{"compound": "reaction Rh(acac)(CO)2* → Rh(CH3C(O)CHC(CH2)O)(CO)2* + H* on Rh(100)", "system": "acac: acetylacetonate", "method": "rev-vdW-DF2", "C-H distance in the transition state (breaking bond) [Å]": 1.44, "magnitude of the transition state's imaginary frequency (rigid slab) [cm-1]": 681, "net Bader charge on the adsorbate in the transition state [e]": -0.55, "zero-point correction to the forward barrier [eV]": -0.14}